Calculated properties

Crystal & Symmetry & Functional & Result \\
\hline
H6MgZr2 & R-3m, #166 & GGA-PBE & formation enthalpy -0.5 eV/atom \\
Te5Tl2 & C2/m, #12 & HSE & calculated band-gap energy 0.1 eV \\
spinel CaCr2O4 & - & r²SCAN & magnetic moment 0.0 μB/atom \\
SrZn2P2 & P-3m1 & r2SCAN+rVV10 & magnetic moment 0.0 μB/atom \\